Simulation summary

When an O atom (bonded to 1 In, 1 Ga and 2 Zn; 3.12 Å from the defect) at interstitial H (charge -1; as a hydroxyl; nearest metals Zn at 2.4 Å, Zn at 2.4 Å, Zn at 2.4 Å, Zn at 2.9 Å and Zn at 3.0 Å) in amorphous InGaZnO4 is calculated with LAK on r2SCAN geometries (remark: such values missed their lab check; a learned potential made the glass; metals trap two of the electrons, and in HSE06 such forms are almost never as stable as charge +1; includes a lasting rearrangement of the glass), the C_Q(¹⁷O) is -3.51 MHz.